Relaxed structures from a DFT study of SiH2Cl2 adsorbed on Ni/Si-terminated NiSi(111) precovered with 1.9 Me-amd per nm²

They can include metastable forms and reference structures, such as a clean host or a free molecule. Learned potentials proposed many of the starting structures, and made any amorphous part.

A slab (C12Cl2H29N6Ni56Si65), relaxed in rev-vdW-DF2 with the first 68 atoms held:
170
Lattice="12.7812 0 0 -2.3901 12.0786 0 0 0 30" pbc="T T F"
Si 12.391 1.375 6
Si 5.402 4.395 6
Si 11.195 7.415 6
Si 4.207 10.434 6
Ni 7.761 0.351 6.214
Ni 0.773 3.371 6.214
Ni 6.566 6.391 6.214
Ni -0.422 9.41 6.214
Si 2.795 2.331 6.349
Si 8.588 5.351 6.349
Si 1.6 8.37 6.349
Si 7.393 11.39 6.349
Si 8.068 2.721 6.425
Si 1.08 5.741 6.425
Si 6.873 8.76 6.425
Si -0.115 11.78 6.425
Ni 10.09 1.681 6.56
Ni 3.102 4.701 6.56
Ni 8.895 7.721 6.56
Ni 1.907 10.74 6.56
Si 5.46 0.657 6.774
Si 11.253 3.677 6.774
Si 4.265 6.697 6.774
Si 10.058 9.716 6.774
Ni 4.741 2.824 7.511
Ni 10.534 5.844 7.511
Ni 3.546 8.863 7.511
Ni 9.339 11.883 7.511
Ni 1.213 1.257 7.78
Ni 7.007 4.277 7.78
Ni 0.018 7.296 7.78
Ni 5.811 10.316 7.78
Si 7.483 0.404 8.517
Si 0.494 3.424 8.517
Si 6.288 6.443 8.517
Si -0.701 9.463 8.517
Ni 8.646 2.4 8.731
Ni 1.658 5.42 8.731
Ni 7.451 8.439 8.731
Ni 0.463 11.459 8.731
Si 10.668 1.36 8.866
Si 3.16 1.75 8.942
Si 3.68 4.379 8.866
Si 8.953 4.77 8.942
Si 9.473 7.399 8.866
Si 1.965 7.789 8.942
Si 2.485 10.419 8.866
Si 7.758 10.809 8.942
Ni 5.182 0.71 9.077
Ni 10.975 3.73 9.077
Ni 3.987 6.749 9.077
Ni 9.78 9.769 9.077
Si 6.345 2.706 9.291
Si -0.643 5.725 9.291
Si 5.15 8.745 9.291
Si -1.838 11.765 9.291
Ni -0.167 1.853 10.028
Ni 5.627 4.873 10.028
Ni -1.362 7.892 10.028
Ni 4.432 10.912 10.028
Ni 9.087 0.286 10.296
Ni 2.099 3.305 10.296
Ni 7.892 6.325 10.296
Ni 0.903 9.345 10.296
Si 8.368 2.453 11.033
Si 1.38 5.472 11.033
Si 7.173 8.492 11.033
Si 0.185 11.512 11.033
Ni 3.728 1.453 11.248
Ni 9.539 4.471 11.25
Ni 8.316 10.476 11.242
Ni 2.524 7.493 11.286
Si 5.742 0.384 11.394
Si 11.519 3.386 11.408
Si 4.532 6.413 11.415
Si 10.345 9.414 11.433
Si 2.844 9.862 11.427
Si 11.016 0.766 11.461
Si 4.023 3.824 11.48
Si 9.853 6.807 11.499
Ni 4.846 8.772 11.518
Ni 6.045 2.753 11.595
Ni -0.915 5.744 11.604
Ni -2.125 11.781 11.581
Si 1.45 1.702 11.73
Si 7.275 4.714 11.713
Si 0.232 7.771 11.764
Si 6.019 10.796 11.812
Ni 7.658 0.893 12.552
Ni 0.642 3.89 12.59
Ni 6.449 6.914 12.613
Ni -0.491 9.961 12.608
Ni 1.773 11.406 12.807
Ni 9.945 2.306 12.86
Ni 2.988 5.392 12.908
Ni 8.72 8.323 12.861
Si 3.386 1.356 13.639
Ni 3.376 9.433 13.609
Si 7.946 10.391 13.632
Ni 11.476 0.398 13.684
Ni 4.451 3.443 13.735
Si 9.222 4.348 13.665
Si 2.154 7.408 13.671
Si 5.49 8.626 13.742
Ni 6.861 4.435 13.835
Ni 10.35 6.423 13.759
Ni 1.067 1.478 13.877
Si 6.317 2.215 13.916
Si 11.9 2.672 14.004
Si -0.196 5.548 14.034
Ni -0.127 7.781 13.955
Si 10.659 8.833 13.982
Ni 5.588 10.812 14.03
Si -1.809 11.331 13.982
Si 5.011 5.717 14.071
Si 9.293 0.547 14.242
Si 2.223 3.607 14.213
Si 8.02 6.459 14.194
Si 1.208 9.712 14.247
Si 3.492 11.72 14.266
N 11.947 3.435 15.596
C 0.151 4.546 15.73
N 1.532 4.027 15.778
N 5.139 6.408 15.813
N 7.475 6.887 15.911
N 1.093 10.304 16
H 3.176 5.707 16.066
N 2.916 11.821 16.054
H 9.52 7.035 16.298
H -0.278 8.754 16.283
H 7.145 0.658 16.432
H 10.354 2.322 16.356
C 6.22 6.943 16.413
H 10.104 4.081 16.474
H 3.397 7.409 16.539
C 10.868 3.277 16.552
C 3.868 6.408 16.554
C 1.817 11.279 16.594
H 2.895 2.83 16.825
H -1.127 5.908 16.842
C 8.578 7.375 16.754
H 8.612 8.478 16.787
C 0.03 9.677 16.799
C 6.149 0.603 16.897
C -0.126 5.458 16.922
H 0.611 6.275 16.914
H -0.864 10.321 16.878
H 5.751 1.63 16.968
C 1.905 3.288 16.98
H 1.184 2.476 17.202
H 11.244 3.251 17.588
H 4.01 6.081 17.595
C 6.02 7.667 17.722
H 8.518 6.97 17.775
H 5.017 8.105 17.77
H 6.746 8.479 17.827
H 0.386 9.409 17.805
H 6.271 0.182 17.906
H 1.974 3.949 17.862
H -0.057 4.934 17.89
H 0.241 11.846 17.937
C 1.337 11.786 17.933
H 4.12 0.706 18.143
H 6.136 6.99 18.587
H 1.636 11.12 18.758
H 5.642 10.261 19.879
Cl 3.169 8.786 20.091
Si 4.551 10.1 20.87
Cl 3.669 11.93 21.179
H 5.015 9.575 22.175

A slab (C12H27N6Ni56Si64), relaxed in rev-vdW-DF2 with the first 68 atoms held:
165
Lattice="12.7812 0 0 -2.3901 12.0786 0 0 0 30" pbc="T T F"
Si 12.391 1.375 6
Si 5.402 4.395 6
Si 11.195 7.415 6
Si 4.207 10.434 6
Ni 7.761 0.351 6.214
Ni 0.773 3.371 6.214
Ni 6.566 6.391 6.214
Ni -0.422 9.41 6.214
Si 2.795 2.331 6.349
Si 8.588 5.351 6.349
Si 1.6 8.37 6.349
Si 7.393 11.39 6.349
Si 8.068 2.721 6.425
Si 1.08 5.741 6.425
Si 6.873 8.76 6.425
Si -0.115 11.78 6.425
Ni 10.09 1.681 6.56
Ni 3.102 4.701 6.56
Ni 8.895 7.721 6.56
Ni 1.907 10.74 6.56
Si 5.46 0.657 6.774
Si 11.253 3.677 6.774
Si 4.265 6.697 6.774
Si 10.058 9.716 6.774
Ni 4.741 2.824 7.511
Ni 10.534 5.844 7.511
Ni 3.546 8.863 7.511
Ni 9.339 11.883 7.511
Ni 1.213 1.257 7.78
Ni 7.007 4.277 7.78
Ni 0.018 7.296 7.78
Ni 5.811 10.316 7.78
Si 7.483 0.404 8.517
Si 0.494 3.424 8.517
Si 6.288 6.443 8.517
Si -0.701 9.463 8.517
Ni 8.646 2.4 8.731
Ni 1.658 5.42 8.731
Ni 7.451 8.439 8.731
Ni 0.463 11.459 8.731
Si 10.668 1.36 8.866
Si 3.16 1.75 8.942
Si 3.68 4.379 8.866
Si 8.953 4.77 8.942
Si 9.473 7.399 8.866
Si 1.965 7.789 8.942
Si 2.485 10.419 8.866
Si 7.758 10.809 8.942
Ni 5.182 0.71 9.077
Ni 10.975 3.73 9.077
Ni 3.987 6.749 9.077
Ni 9.78 9.769 9.077
Si 6.345 2.706 9.291
Si -0.643 5.725 9.291
Si 5.15 8.745 9.291
Si -1.838 11.765 9.291
Ni -0.167 1.853 10.028
Ni 5.627 4.873 10.028
Ni -1.362 7.892 10.028
Ni 4.432 10.912 10.028
Ni 9.087 0.286 10.296
Ni 2.099 3.305 10.296
Ni 7.892 6.325 10.296
Ni 0.903 9.345 10.296
Si 8.368 2.453 11.033
Si 1.38 5.472 11.033
Si 7.173 8.492 11.033
Si 0.185 11.512 11.033
Ni 9.53 4.438 11.206
Ni 2.546 7.491 11.24
Ni 3.736 1.455 11.29
Ni 8.304 10.505 11.263
Si 5.769 0.383 11.398
Si 11.581 3.405 11.407
Si 4.057 3.813 11.397
Si 4.569 6.424 11.407
Si 10.301 9.427 11.411
Si 2.848 9.848 11.445
Si 11.049 0.765 11.468
Si 9.813 6.817 11.483
Ni 4.844 8.766 11.533
Ni 6.088 2.738 11.582
Ni -0.931 5.762 11.58
Ni -2.104 11.776 11.591
Si 0.271 7.74 11.73
Si 1.43 1.735 11.768
Si 7.235 4.768 11.791
Si 6.021 10.787 11.892
Ni 7.706 0.912 12.619
Ni 0.729 3.944 12.603
Ni -0.554 9.918 12.581
Ni 6.398 6.95 12.733
Ni 9.977 2.351 12.803
Ni 2.975 5.368 12.771
Ni 1.714 11.376 12.809
Ni 8.723 8.366 12.883
Ni 4.55 3.363 13.569
Si 9.173 4.374 13.576
Si 2.212 7.401 13.632
Ni 11.67 0.45 13.705
Si 3.365 1.347 13.666
Ni 10.282 6.469 13.706
Ni 3.284 9.498 13.682
Si 8.07 10.484 13.651
Si 5.387 8.664 13.798
Ni -0.122 7.544 13.872
Si 3.645 11.908 13.906
Ni 1.117 1.779 13.973
Si 6.511 2.372 13.98
Si 11.914 2.834 13.973
Ni 6.827 4.625 13.971
Si -0.606 5.322 13.981
Si 10.7 8.737 14.016
Si -1.317 11.613 14.006
Si 4.764 5.607 14.116
Si 9.444 0.686 14.247
Si 2.426 3.715 14.241
Si 1.047 9.632 14.21
Ni 5.711 10.899 14.19
Si 8.104 6.521 14.289
N 10.759 9.536 15.591
C -1.009 10.625 15.713
N 0.359 10.078 15.762
H 10.167 2.898 15.878
N 4.262 5.835 15.902
N 9.189 1.056 16.01
N 2.379 4.382 15.967
H 6.13 6.741 16.159
H 4.133 9.668 16.25
N 5.512 11.225 16.158
H 0.914 2.931 16.303
H 9.112 8.498 16.34
H 8.933 10.267 16.44
C 3.18 5.322 16.512
C 9.662 9.433 16.535
C 8.439 0.193 16.746
C 9.743 2.245 16.651
C 5.188 6.637 16.714
C 1.308 3.826 16.808
H 1.699 8.867 16.823
H -2.253 12.039 16.797
H 1.888 0.269 16.884
H 0.469 4.535 16.924
H 4.793 7.645 16.908
C 4.62 10.373 16.937
C -1.268 11.557 16.893
C 0.741 9.386 16.987
H 8.962 2.822 17.171
H -0.011 8.625 17.276
H 10.551 1.996 17.36
H 3.821 10.951 17.434
H 10.024 9.402 17.576
H 5.42 6.138 17.667
H 5.169 9.794 17.702
H 1.683 3.526 17.798
H 0.877 10.087 17.829
C 2.825 5.823 17.89
H -1.224 11.039 17.866
H 1.737 5.905 17.995
H 3.257 6.809 18.08
C 8.241 0.492 18.209
H 7.485 1.286 18.335
H 9.172 0.852 18.665
H 3.184 5.137 18.676
H 5.512 11.69 18.761
